Computed values

With PBEsol on r²SCAN+rVV10 geometries, we obtain for a superlattice of alternating (111) layers of perovskite SrZrO3 and BaZrO3 (period of 3 + 1 cation planes, relaxed to zero stress, space group P21, axes a_pc ≤ b_pc ≤ c_pc) (remark: not checked against measurements) a mean Born effective charge Z*_aa of Zr of 5.98 e, a mean Zr BEC along b of 5.97 e, an average c-axis Born charge of zirconium of 5.97 e, a mean Born effective charge Z*_aa of O of -2.83 e, a mean O BEC along b of -2.85 e and an average c-axis Born charge of oxygen of -2.85 e.